r²SCAN predicts that the (110) surface of α-tantalum metal (4.6 Å thick) has a work function of 4.69 eV. In experiments on it, the work function is 4.76 eV (bcc, (110) face, mean of published values).
r²SCAN gives monoclinic ordered Cd0.4Hg0.6Se0.4Te0.6 (Cm) a shortest distance between two atoms of 2.657 Å.
revTPSS predicts that a Ti-on-Sc substitution (Ti_Sc) (site 2 of 2) in tetragonal ordered Sc0.75Al0.25N (I4/mmm) (1 out of 12) (remark: doubtful: it includes the strain energy of another functional's geometry) has a substitution energy of 0.50 eV.
HSE06@PBE gives a sheet of MoO3-II (P21/m) (2 layers) an ionization potential of 9.57 eV. Measurements on MoO3 (Pnma) find an ionisation energy of 9.5 eV.
PET-OMAD-S (machine-learned potential) gives tetragonal In2NP (P-4m2) a highest zone-centre vibration of the computed cell of 470.6 cm⁻¹ and an energy of mixing from InP and InN in the F-43m structure of 131.9 meV/atom.
GGA-PBE gives the (11-20) surface of trigonal CNNbW (P3m1) (7.4 Å thick) a mean distance to the nearest neighbour of 2.119 Å, a distance between the film's outermost nuclei of 5.820 Å and a shortest distance between two atoms of 2.021 Å.
revPBE predicts that the (11-20) surface of TaNbC2 (P-6m2) (3.7 Å film) has a density of states within about 0.2 eV of the Fermi level of 0.304 states/eV per atom.
r²SCAN gives a N-on-O substitution (N_O) (site 5 of 5) in monoclinic NbO5V (Cc) (N doping level: 10%) a net spin moment of the cell of 1 μB and a largest spin moment on one atom of 0.554 μB.